First-principles data

Task: estimate the vdW-DF-C09 result for the (010) InNi4Sb surface (Cmcm) (8.7 Å film).
Answer: work function 4.04 eV

Q: What does r2SCAN+rVV10 give for the (010) NiIrY2 surface (P21/m) (6.1 Å film)?
A: The density of states within about 0.2 eV of the Fermi energy is 0.728 states/eV per atom.

Q: What does N12 give for the (001) Sn2Ni8Sb surface (Immm) (5.5 Å film)?
A: The density of states within about 0.2 eV of the Fermi energy is 0.772 states/eV per atom.

Q: What does PET-OMat-S (machine-learned potential) give for ordered AlAs0.1P0.7Sb0.2 (Pm)?
A: The transverse elastic wave velocity in the polycrystal is 3.204 km s⁻¹ and the θD from the mean sound velocity is 406.0 K.